DFT results

According to MACE-MPA-0 (machine-learned potential), GaAl3As3Sb in #156 has a shear modulus (Hill average) of 30.19 GPa, a Young's modulus (Hill average) of 78.90 GPa, an elastic constant C11 of 108.1 GPa, an elastic constant C12 of 50.16 GPa, an elastic constant C13 of 40.91 GPa and an elastic constant C33 of 133.1 GPa. According to PET-OMat-S (machine-learned potential), CaTi2Ga4 in #139 has a shear modulus (Hill average) of 52.15 GPa, a Young's modulus (Hill average) of 127.3 GPa, an elastic constant C11 of 136.6 GPa, an elastic constant C12 of 64.26 GPa, an elastic constant C13 of 36.03 GPa and an elastic constant C33 of 139.6 GPa. At the MACE-MPA-0 (machine-learned potential) level, ZrTi2Pt9 in #164 shows a shear modulus (Hill average) of 103.8 GPa, a Young's modulus (Hill average) of 272.9 GPa, a highest zone-centre vibration of the computed cell of 221.2 cm⁻¹, an energy of mixing from TiPt3 and ZrPt3 in the Pm-3m structure of 11.77 meV/atom, a Poisson's ratio (Hill average) of 0.314 and a longitudinal speed of sound in a polycrystal of 4.739 km/s. According to DFT (r2SCAN), NiO2F in #20 has a shear modulus (Hill average) of 51.88 GPa, a Young's modulus (Hill average) of 135.6 GPa, a Poisson's ratio (Hill average) of 0.306, a longitudinal speed of sound in a polycrystal of 6.172 km/s, a transverse speed of sound in a polycrystal of 3.261 km/s and an elastic Debye temperature of 515.5 K.